Computed values

Ca2ZnSn (Fm-3m), fixed Ca2HgSn cell by GGA-PBEsol => optical reflectance for 589 nm light 51.78 %, refractive index at a wavelength of 589 nm 2.543, Im(ñ) at 589 nm 2.923, refractive index at a wavelength of 193 nm 0.720, Im(ñ) at 193 nm 1.346